Calculated properties

Compound; Symmetry; System; Functional; Result
ordered SnSi1.5Ge0.5C2; Cm; P(C) defect (site 3 of 4), 1/12 substitution; rev-vdW-DF2; DOS within ~0.4 eV of EF 0.135 states/eV per atom
Mo (molybdenum); -; (001)-oriented slab, roughly 11 Å in thickness, outermost Mo sites occupied by Ta; PBEsol; DOS within ~0.2 eV of EF 0.972 states/eV per atom